Relaxed structures from a DFT study of these cases:
- a single Ru adatom on bare GaAs(110)
- a 2-atom Ru cluster on bare GaAs(110)
- a 3-atom Ru cluster on bare GaAs(110)

They can include metastable forms and reference structures, such as a clean host or a free molecule. Learned potentials proposed many of the starting structures, and made any amorphous part.

A slab (As30Ga30Ru, net moment 2 μB), relaxed in r2SCAN+rVV10 with the first 24 atoms held:
61
Lattice="11.9803 0 0 0 11.2952 0 0 0 27" pbc="T T F"
As 1.997 1.584 2
As 5.99 1.584 2
As 9.984 1.584 2
As 1.997 7.231 2
As 5.99 7.231 2
As 9.984 7.231 2
Ga 0 0.396 2.671
Ga 3.993 0.396 2.671
Ga 7.987 0.396 2.671
Ga 0 6.044 2.671
Ga 3.993 6.044 2.671
Ga 7.987 6.044 2.671
Ga 1.997 2.787 4.159
Ga 5.99 2.787 4.159
Ga 9.984 2.787 4.159
As 0 4.21 4.238
As 3.993 4.21 4.238
As 7.987 4.21 4.238
Ga 1.997 8.434 4.159
Ga 5.99 8.434 4.159
Ga 9.984 8.434 4.159
As 0 9.858 4.238
As 3.993 9.858 4.238
As 7.987 9.858 4.238
Ga 0 0.017 6.232
Ga 3.991 0.036 6.206
Ga 7.988 0.037 6.206
As 1.996 1.46 6.247
As 5.99 1.451 6.236
As 9.984 1.46 6.247
Ga 0 5.622 6.25
As 5.99 6.993 6.16
As 1.99 7.067 6.235
As 9.99 7.067 6.235
Ga 3.964 5.604 6.252
Ga 8.015 5.604 6.252
Ga 5.99 8.407 8.108
As 3.99 9.856 8.137
As 7.989 9.857 8.137
As 0 9.863 8.212
As 0 4.192 8.265
As 4.019 4.221 8.29
As 7.96 4.222 8.29
Ga 1.994 8.44 8.294
Ga 9.985 8.44 8.294
Ga 5.99 2.725 8.356
Ga 2.018 2.775 8.363
Ga 9.961 2.775 8.364
Ga -0.001 0.368 9.819
Ga 0 6.056 9.797
Ga 3.972 6.143 9.776
Ga 8.007 6.143 9.775
Ga 3.98 0.237 9.954
Ga 7.998 0.236 9.954
Ru 5.989 9.988 10.123
As 5.99 7.359 10.421
As 2.007 1.526 10.5
As 5.989 1.534 10.515
As 9.971 1.525 10.5
As 1.973 7.287 10.477
As 10.006 7.286 10.476

A slab (As30Ga30Ru), relaxed in r2SCAN+rVV10 with the first 24 atoms held:
61
Lattice="11.9803 0 0 0 11.2952 0 0 0 27" pbc="T T F"
As 1.997 1.584 2
As 5.99 1.584 2
As 9.984 1.584 2
As 1.997 7.231 2
As 5.99 7.231 2
As 9.984 7.231 2
Ga 0 0.396 2.671
Ga 3.993 0.396 2.671
Ga 7.987 0.396 2.671
Ga 0 6.044 2.671
Ga 3.993 6.044 2.671
Ga 7.987 6.044 2.671
Ga 1.997 2.787 4.159
Ga 5.99 2.787 4.159
Ga 9.984 2.787 4.159
As 0 4.21 4.238
As 3.993 4.21 4.238
As 7.987 4.21 4.238
Ga 1.997 8.434 4.159
Ga 5.99 8.434 4.159
Ga 9.984 8.434 4.159
As 0 9.858 4.238
As 3.993 9.858 4.238
As 7.987 9.858 4.238
Ga 8.03 0.015 6.216
Ga 11.94 0.019 6.233
As 1.991 1.414 6.221
As 5.988 1.387 6.193
Ga 3.991 5.647 6.224
Ga 8.018 5.685 6.199
As 1.989 7.07 6.242
As 5.988 7.072 6.229
As 10.018 7.089 6.219
Ga 3.982 11.276 6.235
As 9.972 1.537 6.342
Ga 11.97 5.596 6.267
As 8.207 4.095 8.049
Ga 6.077 2.808 8.182
As 11.777 4.059 8.204
As 4.009 4.19 8.203
As 8.002 9.786 8.151
As 0.009 9.858 8.217
Ga 1.952 2.808 8.255
Ga 2.007 8.439 8.311
Ga 5.995 8.394 8.315
Ga 10.009 8.388 8.322
As 4.021 9.872 8.256
Ru 9.953 2.522 8.591
Ga 7.979 0.314 9.669
Ga 0.086 0.482 9.671
Ga 11.936 5.946 9.731
Ga 3.979 0.466 9.771
Ga 3.994 6.019 9.768
Ga 8.012 5.812 9.899
As 6.081 1.596 10.375
As 1.961 7.144 10.409
As 6.022 7.136 10.418
As 9.978 7.155 10.447
As 2.025 1.67 10.461
As 9.964 1.285 10.676
Ga 8.325 3.425 10.819

A slab (As30Ga30Ru), relaxed in PBEsol with the first 24 atoms held:
61
Lattice="11.9803 0 0 0 11.2952 0 0 0 27" pbc="T T F"
As 1.997 1.584 2
As 5.99 1.584 2
As 9.984 1.584 2
As 1.997 7.231 2
As 5.99 7.231 2
As 9.984 7.231 2
Ga 0 0.396 2.671
Ga 3.993 0.396 2.671
Ga 7.987 0.396 2.671
Ga 0 6.044 2.671
Ga 3.993 6.044 2.671
Ga 7.987 6.044 2.671
Ga 1.997 2.787 4.159
Ga 5.99 2.787 4.159
Ga 9.984 2.787 4.159
As 0 4.21 4.238
As 3.993 4.21 4.238
As 7.987 4.21 4.238
Ga 1.997 8.434 4.159
Ga 5.99 8.434 4.159
Ga 9.984 8.434 4.159
As 0 9.858 4.238
As 3.993 9.858 4.238
As 7.987 9.858 4.238
Ga 8.036 0.026 6.211
Ga 11.935 0.024 6.231
As 1.99 1.418 6.22
As 5.987 1.391 6.196
Ga 3.99 5.657 6.223
Ga 8.021 5.694 6.2
As 1.985 7.078 6.248
As 5.99 7.082 6.236
As 10.023 7.099 6.227
Ga 3.981 11.279 6.237
Ga 11.968 5.592 6.278
As 9.975 1.552 6.36
As 8.236 4.071 8.034
Ga 6.082 2.807 8.193
As 11.759 4.035 8.208
As 4.014 4.201 8.203
As 8.004 9.801 8.152
As 0.009 9.875 8.224
Ga 1.96 2.811 8.257
Ga 2.003 8.448 8.32
Ga 5.997 8.406 8.324
Ga 10.012 8.398 8.333
As 4.019 9.879 8.259
Ru 9.956 2.497 8.625
Ga 7.985 0.396 9.601
Ga 0.068 0.573 9.594
Ga 11.927 5.946 9.71
Ga 3.977 0.498 9.753
Ga 3.991 6.042 9.757
Ga 8.018 5.813 9.871
As 6.077 1.623 10.401
As 1.948 7.15 10.418
As 6.032 7.139 10.422
As 2.022 1.697 10.469
As 9.975 7.156 10.457
As 9.969 1.319 10.713
Ga 8.328 3.438 10.785

A slab (As30Ga30Ru), relaxed in rev-vdW-DF2 with the first 24 atoms held:
61
Lattice="11.9803 0 0 0 11.2952 0 0 0 27" pbc="T T F"
As 1.997 1.584 2
As 5.99 1.584 2
As 9.984 1.584 2
As 1.997 7.231 2
As 5.99 7.231 2
As 9.984 7.231 2
Ga 0 0.396 2.671
Ga 3.993 0.396 2.671
Ga 7.987 0.396 2.671
Ga 0 6.044 2.671
Ga 3.993 6.044 2.671
Ga 7.987 6.044 2.671
Ga 1.997 2.787 4.159
Ga 5.99 2.787 4.159
Ga 9.984 2.787 4.159
As 0 4.21 4.238
As 3.993 4.21 4.238
As 7.987 4.21 4.238
Ga 1.997 8.434 4.159
Ga 5.99 8.434 4.159
Ga 9.984 8.434 4.159
As 0 9.858 4.238
As 3.993 9.858 4.238
As 7.987 9.858 4.238
Ga 8.035 0.023 6.248
As 5.985 1.405 6.24
Ga 8.024 5.665 6.249
Ga 11.933 0.025 6.268
As 1.992 1.431 6.262
Ga 3.992 5.639 6.262
Ga 11.966 5.575 6.316
As 1.985 7.072 6.284
As 5.992 7.078 6.274
As 10.021 7.1 6.265
Ga 3.98 11.271 6.272
As 9.97 1.571 6.413
As 8.223 4.078 8.147
As 7.998 9.799 8.21
Ga 6.077 2.784 8.296
As 11.759 4.042 8.287
As 4.014 4.209 8.283
As 0.019 9.865 8.273
As 4.013 9.878 8.32
Ga 1.96 2.792 8.351
Ga 2.009 8.416 8.395
Ga 5.99 8.389 8.397
Ga 10.012 8.388 8.408
Ru 9.955 2.491 8.721
Ga 7.982 0.347 9.75
Ga 0.097 0.493 9.763
Ga 3.979 0.455 9.899
Ga 11.928 5.937 9.858
Ga 3.99 6.026 9.908
Ga 8.01 5.86 9.981
As 6.071 1.61 10.542
As 2.03 1.696 10.613
As 1.95 7.176 10.565
As 6.02 7.188 10.566
As 9.98 7.202 10.592
As 9.989 1.282 10.836
Ga 8.383 3.473 10.985

A slab (As30Ga30Ru2), relaxed in r2SCAN+rVV10 with the first 24 atoms held:
62
Lattice="11.9803 0 0 0 11.2952 0 0 0 27" pbc="T T F"
As 1.997 1.584 2
As 5.99 1.584 2
As 9.984 1.584 2
As 1.997 7.231 2
As 5.99 7.231 2
As 9.984 7.231 2
Ga 0 0.396 2.671
Ga 3.993 0.396 2.671
Ga 7.987 0.396 2.671
Ga 0 6.044 2.671
Ga 3.993 6.044 2.671
Ga 7.987 6.044 2.671
Ga 1.997 2.787 4.159
Ga 5.99 2.787 4.159
Ga 9.984 2.787 4.159
As 0 4.21 4.238
As 3.993 4.21 4.238
As 7.987 4.21 4.238
Ga 1.997 8.434 4.159
Ga 5.99 8.434 4.159
Ga 9.984 8.434 4.159
As 0 9.858 4.238
As 3.993 9.858 4.238
As 7.987 9.858 4.238
Ga 3.994 0.035 6.22
Ga 8.018 0.019 6.197
Ga 11.949 0.019 6.198
As 1.985 1.456 6.232
As 6.003 1.457 6.233
Ga 8.033 5.617 6.242
Ga 11.933 5.617 6.242
Ga 3.993 5.686 6.203
As 9.983 7.102 6.235
As 9.983 1.468 6.333
As 1.967 7.067 6.251
As 6.019 7.067 6.251
As 8.264 4.003 8.099
As 11.703 4.001 8.097
As 3.993 4.279 8.201
As 0.005 9.893 8.195
As 3.993 9.9 8.214
As 7.982 9.893 8.195
Ga 1.966 2.859 8.292
Ga 6.021 2.861 8.294
Ga 1.992 8.483 8.282
Ga 5.995 8.483 8.284
Ga 9.984 8.482 8.294
Ru 9.983 2.357 8.726
Ga 0.018 0.664 9.441
Ga 7.971 0.665 9.437
Ru 9.986 5.049 9.537
Ga 3.994 0.479 9.742
Ga 3.994 6.069 9.791
Ga 0.105 6.104 10.059
Ga 7.887 6.105 10.059
As 1.995 1.646 10.419
As 5.994 1.645 10.419
As 2.073 7.344 10.495
As 5.916 7.342 10.495
As 9.984 7.441 10.543
As 9.984 1.143 10.843
Ga 9.986 3.553 11.296

A slab (As30Ga30Ru2), relaxed in PBEsol with the first 24 atoms held:
62
Lattice="11.9803 0 0 0 11.2952 0 0 0 27" pbc="T T F"
As 1.997 1.584 2
As 5.99 1.584 2
As 9.984 1.584 2
As 1.997 7.231 2
As 5.99 7.231 2
As 9.984 7.231 2
Ga 0 0.396 2.671
Ga 3.993 0.396 2.671
Ga 7.987 0.396 2.671
Ga 0 6.044 2.671
Ga 3.993 6.044 2.671
Ga 7.987 6.044 2.671
Ga 1.997 2.787 4.159
Ga 5.99 2.787 4.159
Ga 9.984 2.787 4.159
As 0 4.21 4.238
As 3.993 4.21 4.238
As 7.987 4.21 4.238
Ga 1.997 8.434 4.159
Ga 5.99 8.434 4.159
Ga 9.984 8.434 4.159
As 0 9.858 4.238
As 3.993 9.858 4.238
As 7.987 9.858 4.238
Ga 3.993 0.04 6.223
Ga 8.024 0.016 6.206
Ga 11.943 0.015 6.206
As 1.98 1.46 6.238
As 6.007 1.46 6.238
Ga 8.033 5.623 6.241
Ga 11.934 5.622 6.241
Ga 3.993 5.7 6.196
As 9.984 7.106 6.236
As 9.984 1.478 6.349
As 1.965 7.077 6.255
As 6.021 7.077 6.254
As 8.265 3.994 8.095
As 11.701 3.994 8.096
As 3.993 4.294 8.193
As 3.993 9.904 8.22
As 7.989 9.897 8.215
As 11.977 9.897 8.216
Ga 1.978 2.859 8.304
Ga 6.008 2.859 8.304
Ga 1.988 8.49 8.292
Ga 5.998 8.489 8.291
Ga 9.983 8.466 8.309
Ru 9.983 2.367 8.726
Ga 7.989 0.724 9.391
Ga 11.977 0.725 9.39
Ru 9.982 5.062 9.513
Ga 3.993 0.505 9.731
Ga 3.993 6.09 9.779
Ga 0.136 6.065 10.007
Ga 7.848 6.064 10.007
As 1.986 1.654 10.432
As 6 1.654 10.431
As 2.065 7.351 10.508
As 5.921 7.352 10.508
As 9.983 7.39 10.542
As 9.984 1.156 10.862
Ga 9.982 3.561 11.273

A slab (As30Ga30Ru2), relaxed in rev-vdW-DF2 with the first 24 atoms held:
62
Lattice="11.9803 0 0 0 11.2952 0 0 0 27" pbc="T T F"
As 1.997 1.584 2
As 5.99 1.584 2
As 9.984 1.584 2
As 1.997 7.231 2
As 5.99 7.231 2
As 9.984 7.231 2
Ga 0 0.396 2.671
Ga 3.993 0.396 2.671
Ga 7.987 0.396 2.671
Ga 0 6.044 2.671
Ga 3.993 6.044 2.671
Ga 7.987 6.044 2.671
Ga 1.997 2.787 4.159
Ga 5.99 2.787 4.159
Ga 9.984 2.787 4.159
As 0 4.21 4.238
As 3.993 4.21 4.238
As 7.987 4.21 4.238
Ga 1.997 8.434 4.159
Ga 5.99 8.434 4.159
Ga 9.984 8.434 4.159
As 0 9.858 4.238
As 3.993 9.858 4.238
As 7.987 9.858 4.238
Ga 8.023 0.012 6.242
Ga 11.944 0.012 6.242
Ga 3.993 5.682 6.236
Ga 3.993 0.032 6.26
As 1.982 1.472 6.281
As 6.005 1.472 6.281
Ga 8.04 5.601 6.283
Ga 11.928 5.601 6.283
As 1.963 7.071 6.293
As 6.024 7.071 6.293
As 9.984 7.113 6.278
As 9.984 1.497 6.402
As 8.279 3.989 8.174
As 11.688 3.989 8.174
As 3.994 4.305 8.278
As 0.006 9.888 8.264
As 3.993 9.909 8.286
As 7.981 9.887 8.264
Ga 1.973 2.851 8.396
Ga 6.014 2.851 8.396
Ga 9.984 8.448 8.398
Ga 1.996 8.463 8.37
Ga 5.991 8.463 8.37
Ru 9.984 2.336 8.852
Ga 0.023 0.67 9.541
Ga 7.964 0.67 9.541
Ru 9.983 5.037 9.656
Ga 3.993 0.476 9.877
Ga 3.993 6.077 9.937
Ga 0.129 6.072 10.186
Ga 7.858 6.072 10.187
As 1.992 1.67 10.577
As 5.995 1.669 10.577
As 2.069 7.387 10.65
As 5.917 7.387 10.65
As 9.984 7.431 10.686
As 9.984 1.111 10.987
Ga 9.983 3.569 11.478
